Calculated properties

At the DFT-r2SCAN level, B_C at the C core of the 90° Shockley partial dislocation in cubic SiC (F4̄3m, no. 216) (Burgers vector 1/6⟨112⟩, line along ⟨110⟩, glide plane (111), core structure: glide set, with the double-period reconstruction, one defect per 12.3 Å of line) shows a distance from B to its nearest atom (in the bulk, charge -1) of 1.91 Å and a Löwdin charge of B (in the bulk, charge -1) of -1.14 e.
At the harmonic transition-state theory on rev-vdW-DF2 level, the reaction Ru(cod)(CO)3* + O* → Ru(CO)3* + cyclo[CH(O)CH2CH2CHCHCH2CH2CH]* on Ru(0001) precovered with 7.5 O per nm² (1.59 nm² cell, cod: 1,5-cyclooctadiene) (remark: this method missed its lab check on clean surfaces' barriers; a ligand is bound by another atom than usual; the barrier may be far too high, as the path may not begin at the reactant's lowest pose; the path's real top is probably higher; only an estimate, as no saddle converged; may be too fast, as any rise to the separated fragments isn't counted) shows a log10 of the forward rate constant in s⁻¹ (200 °C, per site at unit coverages) of -24.6, a log10 of the forward rate constant in s⁻¹ (300 °C, per site at unit coverages) of -17.5 and a log10 of the forward rate constant in s⁻¹ (400 °C, per site at unit coverages) of -12.6.
According to r²SCAN+rVV10, adjacent oxygen substituents on two tellurium sites of the same plane in free-standing monolayer 2H-MoTe₂ (remark: such values missed their lab check) has a transition level above valence band (-1/-2) of 1.80 eV, a transition level below conduction band (-1/-2) of -0.63 eV and a transition level relative to the vacuum level (-1/-2) of -3.28 eV.
At the r²SCAN+rVV10//rev-vdW-DF2 level, the reaction Ir(CH2CHCH2)(CO)3(g) + 7/4 O2(g) → Ir(s) + CH2CCH2(g) + 3 CO2(g) + 1/2 H2O(g) (remark: this method missed its lab check, putting depositions too far uphill) shows an electronic reaction energy of -7.41 eV, a reaction free energy with each gas at 1 bar (200 °C) of -8.35 eV, a reaction free energy with each gas at 1 bar (300 °C) of -8.54 eV and a reaction free energy with each gas at 1 bar (400 °C) of -8.73 eV.